formula	system	theory	remark	result
bare Mo(110)	O atom (bonded to C, and to 3 Mo of the surface) of intact adsorbed Ru(acac)3, coverage 0.65 per nm²	RPBE ΔSCF on r2SCAN+rVV10 geometries	its lab check passed, but had no case like this; partly dissociated, with a bond stretched by over 18%; at best metastable, as a reacted form is lower	E_B(O 1s) (E_F = 0, calibrated to one experimental line) 532.06 eV
hydroxylated hexagonal La2O3(0001), with 10.0 OH per nm²	surface O atom (bonded to 4 La; 3.4 Å below the adsorbate-free surface's top heavy atom) beside reacted ClF3 (split into ClF2 (on La) and F (on La)), coverage 0.83 per nm²	PBEsol ΔSCF on r2SCAN+rVV10 geometries	its lab check passed, but had no case like this; one of several forms of this termination; the surface is metastable, as it has a lower form; other products may be lower; a little less sure, as it converged slowly	E_B(O 1s) (adsorbate-free surface E_vac = 0, calibrated to one experimental line) 532.04 eV
(0001)-oriented wurtzite-phase ZnO, surface-hydroxylated to 5.6 bridging OH groups/nm²	surface O atom (bonded to H and Zn, and to In of the adsorbate; donating an H bond to O; 0.6 Å above the adsorbate-free surface's top heavy atom) beside the adsorbed product of the step O-H* + InMe2(dmp) → O-InMe(dmp)* + CH4 (dmp = 3-dimethylaminopropyl), θ = 0.92 nm⁻²	r2SCAN ΔSCF on r2SCAN+rVV10 geometries	its lab check passed, but had no case like this; the slab has an unscreened polarization field; the slab's own field lowers the top's lines by roughly 0.2 eV against the substrate's; the product may have lower forms	E_B(O 1s) (adsorbate-free surface E_vac = 0, calibrated to one experimental line) 534.15 eV; O 1s core-level shift with respect to the substrate line 0.87 eV; O 1s XPS shift due to initial-state effects, measured from the substrate's own peak -0.09 eV
hydroxylated anatase TiO2(001), with 4.7 terminal OH per nm²	surface O atom (bonded to Ti; accepting an H bond from N, accepting 2 H bonds from O; 0.2 Å below the adsorbate-free surface's top heavy atom) beside reacted SiMe3(NEt2) (turned into C7H20NSi (with H from the slab, with no bond to the surface)), coverage 0.78 per nm²	HSE06 ΔSCF on r2SCAN+rVV10 geometries	its lab check passed, but had no case like this; the real surface's full reconstruction is left out; other products may be lower	E_B(O 1s) (adsorbate-free surface E_vac = 0, calibrated to one experimental line) 535.28 eV; O 1s core-level shift with respect to the substrate line -0.47 eV
hydroxylated m-HfO2(-111) slab with 2.3 singly coordinated and 2.3 bridge-bonded OH groups per nm² of surface	surface O atom (bonded to H and Hf, and to W of the adsorbate; accepting an H bond from O, donating an H bond to O; 0.2 Å above the adsorbate-free surface's top heavy atom) beside reacted W(NtBu)2(NMe2)2 (turned into C12H31N4OW (with OH from the slab, on Hf and O)), θ = 0.57 nm⁻²	r2SCAN ΔSCF on r2SCAN+rVV10 geometries	its lab check passed, but had no case like this; other products may be lower	E_B(O 1s) (adsorbate-free surface E_vac = 0, calibrated to one experimental line) 535.91 eV; O 1s core-level shift with respect to the substrate line 0.71 eV; O 1s XPS shift due to initial-state effects, measured from the substrate's own peak 0.11 eV; ΔBE_final(O 1s) vs. substrate peak 0.60 eV
AlN(10-10), with one OH on each top Al and one H on each top N	O atom (bonded to Mo; one of 2 alike) of intact adsorbed MoO2Cl2, coverage 1.08 per nm²	PBEsol ΔSCF on r2SCAN+rVV10 geometries	its lab check passed, but had no case like this; the surface is metastable, as it has a lower form	E_B(O 1s) (adsorbate-free surface E_vac = 0, calibrated to one experimental line) 535.76 eV
bare β-Ga2O3 (010) surface	surface O atom (bonded to 2 Ga, and to Ga of the adsorbate; 0.3 Å above the adsorbate-free surface's top heavy atom) beside reacted GaMe3 (split into C2H6Ga (on O) and CH3 (on Ga)), θ = 0.73 nm⁻²	PBEsol ΔSCF on r2SCAN+rVV10 geometries	its lab check passed, but had no case like this; the surface is metastable, as it has a lower form; other products may be lower	E_B(O 1s) (adsorbate-free surface E_vac = 0, calibrated to one experimental line) 537.31 eV; O 1s core-level shift with respect to the substrate line 0.88 eV
bare Cu(100)	O atom (bonded to 4 Cu of the surface) of reacted N2O (split into N2 (on Cu) and O (on Cu)), coverage 0.99 per nm²	r2SCAN ΔSCF on r2SCAN+rVV10 geometries	other products may be lower	E_B(O 1s) (E_F = 0, calibrated to one experimental line) 529.26 eV
α-cristobalite SiO2(101) surface with 4.9 single silanol groups per nm²	surface O atom (bonded to Si, and to Al of the adsorbate; 0.4 Å below the adsorbate-free surface's top heavy atom; one of 2 alike) beside the adsorbed product of the step O-H* + O-AlCl2* → (O)2AlCl* + HCl (earlier: AlCl3 monomer binds at O-H and loses Cl as HCl), θ = 0.61 nm⁻²	r2SCAN ΔSCF on r2SCAN+rVV10 geometries	its lab check passed, but had no case like this; the product may have lower forms	E_B(O 1s) (adsorbate-free surface E_vac = 0, calibrated to one experimental line) 537.13 eV; O 1s core-level shift with respect to the substrate line -0.84 eV; O 1s XPS shift due to initial-state effects, measured from the substrate's own peak -0.75 eV; ΔBE_final(O 1s) vs. substrate peak -0.09 eV
orthorhombic Hf0.5Zr0.5O2 between TiN(111) electrodes	added O atom (bonded to 4 Ti at 1.90 to 2.01 Å; 2.6 Å into the electrode from the electrode's outer plane that the polarization points towards) at interstitial O (2.6 Å into the electrode from the electrode's outer plane that the polarization points towards) in a stack	LAK ΔSCF on r2SCAN geometries	atoms' shifts narrowly missed their lab check; one small model of the interface; a lower structure may be missing; the stack's own moments are left out	O 1s core-electron binding energy (CEBE) from the Fermi level, with one-line calibration to experiment 530.16 eV
hydroxylated monoclinic ZrO2(-111), with 4.5 bridging OH per nm²	surface O atom (bonded to Zr, and to Si of the adsorbate; 0.4 Å above the adsorbate-free surface's top heavy atom) beside the adsorbed product of the step O-H* + SiH2Cl2 → O-SiH2Cl* + HCl, coverage 0.75 per nm²	PBEsol ΔSCF on r2SCAN+rVV10 geometries	its lab check passed, but had no case like this; the product may have lower forms	E_B(O 1s) (adsorbate-free surface E_vac = 0, calibrated to one experimental line) 534.93 eV; O 1s core-level shift with respect to the substrate line 0.10 eV